Simulation summary

| Compound | Symmetry | System | Theory | Remark | Result |
|---|---|---|---|---|---|
| MgZn2O3 | I4/mmm | +1.6% biaxial strain in the (001) plane | PET-MAD-S 1.6 (machine-learned potential) | - | elastic strain energy 3.889 meV per atom; ⟨σ∥⟩ (tension positive) 3.898 GPa |
| KTlS5 | Cm | on the lattice of RbTlS5 | GGA-PBEsol | without LO-TO splitting | highest phonon wavenumber at q = 0 (without LO–TO splitting) 476 cm⁻¹ |
| InGa2P2As | I-4m2 | at 0.5 GPa | evGW0@r2SCAN | - | calculated Eg (direct) 1.778 eV |
| In3AlP2As2 | Amm2 | +1.5% uniaxial strain along [001] | GGA-PBEsol | - | lowest optical phonon frequency at Γ (imaginary shown as negative) 43.14 cm⁻¹ |
| Hf3S4Te2 | C2/m | - | r2SCAN+D3(BJ) | - | bulk modulus K 27 GPa |
| Rb2InBiBr5Cl | P1 | - | r²SCAN | - | directionally averaged hole effective mass (harmonic mean) 0.267 m_e; maximum phonon frequency at Γ (simulation cell) 186.9 cm⁻¹; formation energy referenced to the R3 phases of Rb2InBiCl6 and Rb2InBiBr6 -0.199 meV per atom |
| TiPtPd2 | P4/mmm | on the lattice of HfPtPd2 | SCAN | - | calculated bandgap 0.00 eV |
| Mg4BiSbAs2O12 | Amm2 | - | HSE | doubtful: it includes the strain energy of another functional's geometry | formation energy referenced to the Cmcm phases of Mg2BiAsO6 and Mg2SbAsO6 -2.017 meV per atom |
| Mn4Zn3GaSi4 | Amm2 | on the lattice of Mn4Zn3GaGe4 | r²SCAN | - | lowest optical phonon frequency at Γ (imaginary shown as negative) 96.70 cm⁻¹ |
| Sc4AsS4 | I4/m | - | SevenNet-0 (machine-learned potential) | without LO-TO splitting | highest phonon wavenumber at q = 0 (without LO–TO splitting) 273 cm⁻¹ |
| TiSn3SSe7 | P3m1 | - | SCAN | - | effective mass of electrons 0.74 m_e |
| La3Sb2S | P-3m1 | - | r²SCAN | - | density of electronic states g(E) within roughly 0.2 eV on either side of the Fermi level 0.362 states/eV per atom; Drude plasma energy ħω_p averaged over directions 2.857 eV; Drude ħω_p (ab-plane component) 3.118 eV; Drude plasma frequency for light polarized along c 2.246 eV; orientationally averaged ρλ figure of merit 32.40 10⁻¹⁶ Ω m²; product of resistivity and electron mean free path in the ab plane 27.44 10⁻¹⁶ Ω m² |
| Yb2ScInO | P4/mmm | - | OFR2 | - | density of electronic states g(E) within roughly 0.2 eV on either side of the Fermi level 0.237 states/eV per atom |
| Li4CuSi | P4/mmm | - | PET-OMat-S (machine-learned potential) | - | lowest optical phonon frequency at Γ (imaginary shown as negative) 96.90 cm⁻¹ |
| SrCaMgSe3 | C2/c | - | PET-OMat-S (machine-learned potential) | - | Debye temperature (elastic) 295.7 K |
| BaCaBeSb2 | Cmc21 | - | HISS | - | volume 29.9 Å³/atom |
| NbRhCu | I4mm | - | r²SCAN | - | formation enthalpy -0.25 eV atom⁻¹ |
| Cu2GaBTe4 | I-4 | - | PET-MAD-S 1.6 (machine-learned potential) | - | bulk modulus K 59 GPa |
| LiSe3S5 | P1 | - | DFT-LDA | - | density of electronic states g(E) within roughly 0.4 eV on either side of the Fermi level 0.244 states/eV per atom; formation energy referenced to the C2/m phases of LiSe8 and LiS8 25.89 meV per atom |
| PdIn | P63/mmc | on the lattice of AuIn | SevenNet-0 (machine-learned potential) | without LO-TO splitting | highest phonon wavenumber at q = 0 (without LO–TO splitting) 144 cm⁻¹ |
| HfSi2GeO8 | Cmm2 | - | MACE-MPA-0 (machine-learned potential) | - | G_VRH 150.7 GPa; Young's modulus (Voigt–Reuss–Hill average) 374.1 GPa; Poisson's ratio (Voigt–Reuss–Hill average) 0.242; longitudinal sound velocity vl (polycrystalline) 8.347 km/s; transverse wave speed cT in a polycrystalline solid 4.872 km/s; Debye temperature (elastic) 759.9 K |
| barium nitride hydride | P-3m1 | - | HSE | - | formation enthalpy -0.53 eV atom⁻¹ |
| Ba4SiGeS4Se4 | Pm | -0.75% uniaxial strain along [010] | GGA-PBEsol | - | calculated Eg (direct) 1.994 eV |
| Hf2VAu | P4/mmm | on the lattice of Ti2VAu | GGA-PBEsol | - | room-temperature resistivity 22.4 μΩ-cm |